First-principles data

formula & case & method & remark & result \\
\hline
reaction Ru(Me-amd)2(CO)2* + O* → Ru(CH3NC(CH3)NCH2)(Me-amd)(CO)2* + OH* on Ru(0001) & Me-amd: N,N'-dimethylacetamidinate & harmonic transition-state theory on RPBE//rev-vdW-DF2 & - & base-10 logarithm of the per-site forward rate constant in s⁻¹ at 200 °C and unit coverages -3.2; base-10 logarithm of the per-site forward rate constant in s⁻¹ at 300 °C and unit coverages -0.3; base-10 logarithm of the per-site forward rate constant in s⁻¹ at 400 °C and unit coverages 1.8; log10 k$_{b}$ (s⁻¹ per site, unit coverages) at 300 °C -2.4 \\
the reaction SiHOH* → SiOH* + H* on Mo/Si-terminated tetragonal MoSi2(110) & - & harmonic transition-state theory on rev-vdW-DF2 & this method missed its lab check on barriers & log10(k$_{f}$/s⁻¹) at 200 °C 6.5; log10(k$_{f}$/s⁻¹) at 300 °C 7.7; log10(k$_{f}$/s⁻¹) at 400 °C 8.6; log10 k$_{b}$ (s⁻¹ per site, unit coverages) at 300 °C 7.9 \\